With r²SCAN+rVV10, we obtain for a neutral Tl-site vacancy (V_Tl) (site 1 of 2) in Tl₂BiAsTe₄ (space group P2/m, No. 10) (32-atom cell, from the pure elements) (remark: doubtful: the cell's symmetry or starting geometry may have kept it from a lower structure) a formation energy of 0.99 eV. Calculations on a neutral B-site vacancy (V_B) (site 1 of 3) in Ga₂Al₂B₃P₇ (space group Cm, No. 8) (42-atom cell) with DFT (PBEsol) (remark: doubtful: the moment doesn't fit the electron count, so bands are partly filled on this k-mesh) yield a net spin moment of the cell of 0.501 μB and a largest spin moment on one atom of 0.072 μB. With HSE06+D3(BJ), we obtain for Pd₅SnTe₂ (space group I4/mmm, No. 139) (remark: doubtful: it includes the strain energy of another functional's geometry) a formation energy of -0.59 eV/atom. Calculations on B substituting for C in PbCO2Cl (space group C2/m) (1 in 8) with MACE-MPA-0 (machine-learned potential) yield a substitution energy of -1.50 eV. With WC, we obtain for the (001) facet of Rb₄OBr₂ (space group I4/mmm, No. 139) (8.5 Å film) an electron affinity of 1.52 eV. Calculations on an Au dopant on a Ni site (Au_Ni) (next to 3 Fe and 9 Ni) in FeCo₃Ni₈ (space group P3̄1m, No. 162) (1 in 24) with DFT (PBEsol) (remark: doubtful) yield a net spin moment of the cell of 37.61 μB. With HISS, we obtain for the (112̄0) facet of Cr₂TaNbC₄ (space group R3̄m, No. 166) (6.1 Å film) a work function of 4.25 eV. Calculations on Te substituting for Si (site 2 of 3) in HP2-SiS2 (space group P21/c) (1 in 12) with DFT (r2SCAN) yield a lattice constant a of 7.526 Å, a lattice constant b of 7.488 Å, a lattice constant c of 15.47 Å, a mean distance from the doped site to its 4 nearest neighbours of 2.528 Å and a change in volume per atom of 4.446 %. With rVV10, we obtain for Zr₂TiSe₃Te₃ (space group Cm, No. 8) a volume of 27.9 Å³/atom. With r²SCAN+rVV10, we obtain for a Sr dopant on a Rb site (Sr_Rb) (site 3 of 3) in Rb₃KZn₂Ge₂ (space group Pm, No. 6) (1 in 12) (remark: doubtful) a calculated widest gap near the Fermi level of 0.451 eV. With GAM, we obtain for the (100) facet of Cd₅Se₄Te (space group I4̄, No. 82) (9.7 Å film) an electron affinity of 4.39 eV. Calculations on a neutral Ru-site vacancy (V_Ru) (next to 2 Nb, 5 Ru and 6 Ta) in Ta₅NbRu₆ (space group C2/m, No. 12) (24-atom cell) with mBEEF yield a density of states within about 0.4 eV of the Fermi level of 0.621 states/eV per atom. Calculations on the (0001) facet of Pd₃Au₃Ag (space group P6₃/m, No. 176) (11.7 Å film) with DFT (r2SCAN) yield a calculated band gap of 0.00 eV. Calculations on a neutral Zn antisite on the Sb site (Zn_Sb) (site 2 of 3) in Y₂ZnSb₄ (space group P4̄m2, No. 115) (28-atom cell) with DFT (r2SCAN) yield a density of states within about 0.4 eV of the Fermi level of 0.290 states/eV per atom. Calculations on LaCr₂P₂ (space group I4/mmm, No. 139) with HSE03 yield a density of states within about 0.2 eV of the Fermi level of 0.429 states/eV per atom, a spin polarisation near the Fermi level of -26.43 % and a largest spin moment on one atom of 2.516 μB. With hybrid DFT (HSE06), we obtain for a neutral Ti-site vacancy (V_Ti) in titanium(II) telluride (space group I4₁md, No. 109) (36-atom cell, Te-rich) (remark: doubtful: it includes the strain energy of another functional's geometry) a formation energy of -0.12 eV.